Calculated properties

aminated monoclinic HfO2(001), with 3.8 bridging NH2 and 3.8 bridging OH per nm², etch step *Hf + *OH + HCl(g) → *Hf-Cl + H2O(g) (HCl turning OH into H2O), in-plane supercell area: 1.06 nm2 / r²SCAN+rVV10 (remark: the surface is metastable, as it has a lower form) / r(Hf-Cl) at the TS, bond formed: 2.98 Å / r(O-H) at the TS, bond formed: 1.35 Å / interatomic Cl-H distance in the activated complex (bond cleaved by the reaction): 1.46 Å / O-Hf interatomic distance at the saddle point, shorter of two bonds the reaction breaks: 2.24 Å / O-Hf distance at the transition state, a bond that the reaction breaks, longer of two: 2.25 Å / lower limit of the imaginary vibrational frequency at the transition state: 372 cm-1
a free-standing (011) film of 8 cation layers cut from polar orthorhombic (Pca21) ZrO2, polar axis c, with 1 × (F⁻ added on the positive face and H⁺ added on the negative face) per 38 Å² cell / r²SCAN+rVV10 (remark: not checked against measurements) / vertical distance from cation layer 1 to cation layer 2, counted from the surface with positive bound charge: 1.400 Å / vertical distance from cation layer 2 to cation layer 3, counted from the surface with positive bound charge: 1.987 Å / vertical distance from cation layer 3 to cation layer 4, counted from the surface with positive bound charge: 1.735 Å / vertical distance from cation layer 4 to cation layer 5, counted from the surface with positive bound charge: 1.842 Å / vertical distance from cation layer 5 to cation layer 6, counted from the surface with positive bound charge: 1.750 Å / vertical distance from cation layer 6 to cation layer 7, counted from the surface with positive bound charge: 1.881 Å
tetragonal WSi2 (I4/mmm, No. 139), vacancy-assisted Pt migration, replacing tungsten, with a tungsten-site vacancy as its partner / RPBE on r²SCAN geometries (remark: the same calculation in r2SCAN missed its lab check; may not be converged with the cell's size; an upper bound) / Q at fixed vacancy concentration: 5.83 eV
the gas-phase dissociative ionization e⁻ + Mo(CO)5(PMe3) → Mo(CO)5⁺ + PMe3 + 2 e⁻ / B2GP-PLYP-D3(BJ)//ωB97X-D3(BJ) (remark: not checked against measurements) / reaction threshold energy from thermochemistry at 0 K: 10.66 eV